Calculated properties

Task: estimate the a fit to the RPA's screening (on r²SCAN's bands) result for F4I4PbSr3 (#99).
Answer: range-separation parameter of the model dielectric function 1.25 Å⁻¹

Q: What does a fit to the RPA's screening (on r²SCAN's bands) give for B2CaS4 (#82)?
A: The range-separation parameter of the model dielectric function is 1.32 Å⁻¹.

Task: estimate the a fit to the RPA's screening (on r²SCAN's bands) result for AlKO8Si3 (#8).
Answer: range-separation parameter of the model dielectric function 1.38 Å⁻¹

Task: estimate the a fit to the RPA's screening (on r²SCAN's bands) result for LiBeH3 (P-1).
Answer: range-separation parameter of the model dielectric function 1.20 Å⁻¹

Task: estimate the a fit to the RPA's screening (on r²SCAN's bands) result for the strontium tin selenide Sr3SnSe4 (#36).
Answer: range-separation parameter of the model dielectric function 1.17 Å⁻¹

Q: What does a fit to the RPA's screening (on r²SCAN's bands) give for Ag2GeMgS4 (#121)?
A: The range-separation parameter of the model dielectric function is 1.24 Å⁻¹.

Task: estimate the a fit to the RPA's screening (on r²SCAN's bands) result for LiHSO4 (P1).
Answer: range-separation parameter of the model dielectric function 1.37 Å⁻¹

Task: estimate the a fit to the RPA's screening (on r²SCAN's bands) result for Ag2S4SiSr (#121).
Answer: range-separation parameter of the model dielectric function 1.29 Å⁻¹

Task: estimate the a fit to the RPA's screening (on r²SCAN's bands) result for the potassium lithium cadmium sulfide KLiCd3S4 (#160).
Answer: range-separation parameter of the model dielectric function 1.23 Å⁻¹

Q: What does a fit to the RPA's screening (on r²SCAN's bands) give for B5H21Mg3 (#9)?
A: The range-separation parameter of the model dielectric function is 1.18 Å⁻¹.

Q: What does a fit to the RPA's screening (on r²SCAN's bands) give for CaBe2F6 (P2)?
A: The range-separation parameter of the model dielectric function is 1.50 Å⁻¹.

Q: What does a fit to the RPA's screening (on r²SCAN's bands) give for Be4In3Al5S16 (R-3m)?
A: The range-separation parameter of the model dielectric function is 1.31 Å⁻¹.

Task: estimate the a fit to the RPA's screening (on r²SCAN's bands) result for AlPSeZn (#31).
Answer: range-separation parameter of the model dielectric function 1.21 Å⁻¹

Q: What does a fit to the RPA's screening (on r²SCAN's bands) give for the thallium indium bromide TlInBr2 (#166)?
A: The range-separation parameter of the model dielectric function is 1.10 Å⁻¹.

Task: estimate the a fit to the RPA's screening (on r²SCAN's bands) result for CsTl3Cl4 (Im-3m).
Answer: range-separation parameter of the model dielectric function 1.22 Å⁻¹

Task: estimate the a fit to the RPA's screening (on r²SCAN's bands) result for lithium tetrafluoroborate (#141).
Answer: range-separation parameter of the model dielectric function 1.55 Å⁻¹